Computed values

| Crystal | Symmetry | Case | Method | Remark | Result |
|---|---|---|---|---|---|
| HfO2 | Pca21 | In on Hf's site, charge 0, spin 1/2, about C1 symmetry, nucleus: Hf with 7 O at 2.05 to 2.20 Å, 2.14 Å from the atom with the most spin | HSE06 | a lower, rearranged state exists; the electron may be partly the host's own | Voronoi spin population of the atom -0.007 electrons; d contribution to the site's PAW-sphere spin magnetisation -0.007 electrons |
| amorphous form of Ga2O3 | - | Ga atom (neighbours O at 1.88, 1.91 and 1.91 Å; nearest metal Ga at 3.00 Å; 3.88 Å from the defect) with the most spin in its sphere at an O vacancy holding one H (charge 0; as H on metal; the missing O was bonded to 3 Ga; nearest metals Ga at 1.9 Å, Ga at 2.1 Å, Ga at 2.1 Å, Ga at 3.1 Å and Ga at 3.6 Å) | LAK on r2SCAN geometries | not checked against measurements; a learned potential made the glass; the isotropic part lacks core polarization; this form is never the stable one in HSE06 | ⁶⁹Ga Fermi-contact hyperfine constant 4446 MHz; ⁶⁹Ga principal hyperfine coupling (smallest in magnitude) 4380 MHz; principal ⁶⁹Ga hyperfine coupling constant of intermediate magnitude 4383 MHz; largest-magnitude principal value of the ⁶⁹Ga hyperfine tensor 4574 MHz |
| Ge- and Sn-codoped o-ZrO2 (Pca2₁), Ge at 3.12% and Sn at 3.12% of the cation sublattice | - | stress-free, one quasi-random Zr30GeSnO64 cell | HSE06 | not checked against measurements | calculated band-gap energy (counting any defect levels) 5.43 eV |
| BN | F-43m | N on B's site, net spin 0 μB at charge 0 and 1 μB at charge -1 | HISS | - | configuration-coordinate difference ΔQ between the q = 0 and q = -1 equilibrium geometries 1.87 amu^½ Å; max. atomic displacement, 0/-1 0.32 Å |
| tetragonal MgSe2Zn | P-4m2 | interstitial Pd, an ordered alloy | DD-RSH-CAM | a lower state may be missing; less sure for a partly filled d or f shell; this method missed its lab check | trap level Et − Ev (+1/+2) 0.40 eV; trap depth Ec − Et (+1/+2) 3.35 eV; trap level Et − Ev (0/+1) 1.40 eV; trap depth Ec − Et (0/+1) 2.35 eV |
| aqueous acid attack by H3O⁺ on cluster-modeled InAs (In(OH)2(H2O)-AsH2) with hydrolytic In-As bond rupture | - | no further explicit waters, etchant at 1 mol/L, hydrolysis | DLPNO-CCSD(T)/CBS//B3LYP-D4 plus ωB97M-V/SMD solvation | this method missed its lab check; includes the metal's uptake of water; the metal may hold too few waters; with so few waters the separated reactants lie too high, so the etchant seems too reactive | free energy of the pre-reaction complex with respect to the isolated reactants at 25 °C -95.5 kJ/mol; free energy of the first TS referenced to the isolated reactants, 2 H transferred, T = 25 °C 34.7 kJ/mol; relative Gibbs free energy of the intermediate at 25 °C (bond not yet cleaved, nothing new on the metal centre apart from water, separated reactants = 0) -41.9 kJ/mol; Gibbs energy of the In–As cleavage transition state (TS2) at 25 °C measured from the reactants at infinite separation -6.2 kJ/mol; product-complex free energy at 25 °C, referenced to the free reactants -10.5 kJ/mol |
| amorphous indium gallium zinc oxide with an atomic ratio of In:Ga:Zn = 3:2:1 | - | O atom (bonded to 3 In and 1 Ga at 1.88 to 2.53 Å), defect-free, quenched sample 4 | LAK on r2SCAN geometries | such values missed their lab check; a learned potential made the glass | oxygen-17 quadrupolar coupling C_Q 2.00 MHz |
| Cl elimination from adsorbed SiHCl3 to adsorbed SiHCl2 on Si-terminated RhSi(011) (MnP-type, lattice axes b < a < c) carrying 10.1 F/nm² | - | 1.58 nm² cell | harmonic transition-state theory on r2SCAN+rVV10//rev-vdW-DF2 | the same calculation in rev-vdW-DF2 missed its lab check on clean surfaces' barriers; the layer has a lower arrangement that the search missed; the surface itself rearranges; counts from the reactant's rearranged layer; the top may be too high, as its layer is in a higher form than the reactant's; may include a further rebuilding of the surface | log₁₀ of the reaction probability per gas-surface collision at 300 °C, without blocking by the layer -17.4 |